With r2SCAN, we obtain for Na2Si3P3 (C2/m) a density-of-states mass of conduction electrons of 2.8 m_e, a 300 K effective density of conduction-band states NC of 1.1e+20 cm⁻³, an energy offset of the second conduction band from the first of 0.01 eV, a hole effective mass mh* of 0.73 m_e, a density-of-states mass md* for holes of 2.6 m_e and a valence-band effective DOS at 300 K of 1.1e+20 cm⁻³.

Calculations on MgY4La (P4/mmm) with r2SCAN yield a logarithmic volume derivative of the magnetic moment of 0.63 and a bulk modulus of 38.0 GPa.

With HSE06, we obtain for Mg3In2Se6 (R3) a calculated band gap Eg of 2.00 eV.

Calculations on CsTlV2O6 (C2/c) with r2SCAN yield a NN V–O separation of 1.63 Å, a NN Tl–O separation of 2.74 Å and a NN Cs–O separation of 3.11 Å.

With r2SCAN, we obtain for Sc2SbSe (Pnma) a resistivity–mean free path product along the worst axis of 66.3 ×10⁻¹⁶ Ω m².

With r2SCAN, we obtain for AlInAu2Sr (I-4m2) an electronic density of states at the Fermi level N(EF) of 0.50 per eV per atom.

With r2SCAN, we obtain for Al3GaMg (P2_1/m) a real permittivity ε′ at 633 nm of -37 and an imaginary part of the dielectric constant at a wavelength of 633 nm of 37.

Calculations on CaPbGa4O8 (Imm2) with r2SCAN yield a principal EFG component Vzz at the Ca site of -3.04 ×10²¹ V/m², a Ca quadrupolar asymmetry parameter ηQ of 0.34, a size of the Ca NMR quadrupolar coupling CQ of 3.00 MHz, a frequency of the uppermost Ca NQR line of 0.636 MHz, a principal EFG component Vzz at the Pb site of 28.4 ×10²¹ V/m² and a Pb quadrupolar asymmetry parameter ηQ of 0.24.

With r2SCAN+rVV10, we obtain for La3AuSnSe7 (P63) a density-of-states mass of conduction electrons of 1.3 m_e, a 300 K effective density of conduction-band states NC of 3.7e+19 cm⁻³, an energy offset of the second conduction band from the first of 0.35 eV, a hole effective mass mh* of 1.0 m_e, a density-of-states mass md* for holes of 1.9 m_e and a valence-band effective DOS at 300 K of 6.6e+19 cm⁻³.

Calculations on Ni2Y3Ge4 (C2/m) with r2SCAN yield a plasma energy ħω_p of 3.03 eV, an RMS Fermi velocity of 4.27 ×10⁵ m/s, a ρ·λ of 24.3 ×10⁻¹⁶ Ω m², a lowest Drude plasma frequency of 2.13 eV, a ħω_p (max) of 3.42 eV and a product of resistivity and electron mean free path along the most favourable axis of 19.0 ×10⁻¹⁶ Ω m².

With r2SCAN, we obtain for Ni2Ca6Sr (Immm) a Sr 4d partial density of states at the Fermi level per eV per Sr atom of 1.35, a Ca 3d partial density of states at the Fermi level per eV per Ca atom of 0.50 and a Ni 3d partial density of states at the Fermi level per eV per Ni atom of 0.34.

Calculations on ZnCdTeSe (R3m) with r2SCAN+rVV10 yield an average Bader volume per Cd atom of 22.6 Å^3, an average Bader volume per Zn atom of 16.6 Å^3, an average Bader volume per Te atom of 39.1 Å^3 and an average Bader volume per Se atom of 34.7 Å^3.

With r2SCAN, we obtain for Ga5Co6Mg (Immm) a largest sphere-integrated spin magnetic moment of 0.88 Bohr magnetons.

Calculations on ZnAcI (P-3m1) with HSE06 yield a calculated smallest direct band-gap energy Eg,dir of 0.36 eV.

With r2SCAN+U, we obtain for CoO2 (C2/m) a plasma energy ħω_p of 1.16 eV, an RMS Fermi velocity of 1.81 ×10⁵ m/s, a ρ·λ of 69.1 ×10⁻¹⁶ Ω m², a lowest Drude plasma frequency of 0.09 eV, a ħω_p (max) of 1.80 eV and a product of resistivity and electron mean free path along the most favourable axis of 29.1 ×10⁻¹⁶ Ω m².

With r2SCAN, we obtain for Nb6VRu (I4/mmm) a net magnetization of 0.00 μ_B/atom.